Calculated properties

crystal  symmetry  system  functional  lowest zone-center optical phonon frequency (negative if imaginary) [cm⁻¹]
Ga2O3  R3m  on the lattice of Al2O3  DFT-PBEsol  136.6